Crystal & Space group & System & Theory & Remark & E$_{form}$ [eV per atom] \\
\hline
PbTe$_{2}$ & I4/mcm & - & DFT-HSE06 & - & -0.27 \\
Sr$_{2}$Cu$_{2}$ZnO$_{2}$S$_{2}$ & I4/mmm & - & MACE-MPA-0 (machine-learned potential) & - & -1.50 \\
Ag3Mn3VSe8 & R-3m & - & DFT-r2SCAN & - & -0.59 \\
ScTi3Bi2P2 & P3m1 & - & DFT-HSE06 & doubtful: it includes the strain energy of another functional's geometry & -0.93 \\
FeNb2TeS5 & Cm & - & DFT-HSE06 & doubtful: it includes the strain energy of another functional's geometry & -0.81 \\
ZnAuAg$_{3}$ & Cm & Cm site ordering, fraction of unlike pairs = 56% & PET-MAD-S 1.6 (machine-learned potential) & - & -0.05 \\
LiNa$_{2}$F$_{4}$ & Fd$\bar{3}$m & - & DFT (LDA) & - & -2.54 \\
HgIn4P4Se & R3m & - & DFT-HSE06 & doubtful: it includes the strain energy of another functional's geometry & -0.32 \\
PbSnGePAs & P1 & - & DFT (LDA) & - & 0.07 \\
Sc$_{5}$RhZn$_{4}$ & P4/mmm & - & OFR2 & doubtful: it includes the strain energy of another functional's geometry & -0.51 \\
CsKLaBiS4 & P2/m & - & PET-OMat-S+D3(BJ) (machine-learned potential) & - & -1.45 \\
HfZrS6 & Pm & - & DFT (LDA) & doubtful: it includes the strain energy of another functional's geometry & -1.41 \\
SnGeSSe$_{3}$ & P3m1 & - & SCAN & doubtful: it includes the strain energy of another functional's geometry & -0.23 \\
BaAuCu$_{2}$ & R$\bar{3}$m & - & DFT (LDA) & doubtful: it includes the strain energy of another functional's geometry & -0.20 \\
MoNi$_{5}$Si$_{6}$ & P4mm & - & WC & - & -0.47 \\
CdAlPS & R3m & - & DFT-PBEsol & - & -0.61 \\
monoclinic Cd6STeSe4 & C2/m, monoclinic & - & DFT-PBEsol & - & -0.43 \\
Hf$_{2}$PtNiGe$_{2}$ & R3m & - & DFT (LDA) & - & -0.88 \\
SbSnPS$_{6}$ & R3 & - & LAK & doubtful: it includes the strain energy of another functional's geometry & -0.13 \\
Ni$_{7}$Ge & P$\bar{6}$m2 & - & SevenNet-l3i5 (machine-learned potential) & - & -0.13 \\
In$_{2}$TeSe & Ima2 & - & vdW-DF-cx & doubtful: it includes the strain energy of another functional's geometry & -0.38 \\
Sc$_{2}$CdGa$_{2}$ & P4/mbm & - & DFT (LDA) & doubtful: it includes the strain energy of another functional's geometry & -0.57 \\
TaSiP & P4/nmm & - & DFT (LDA) & - & -0.72 \\
Ti$_{7}$Cr$_{6}$ & R$\bar{3}$m & - & rVV10 & doubtful: it includes the strain energy of another functional's geometry & 0.01 \\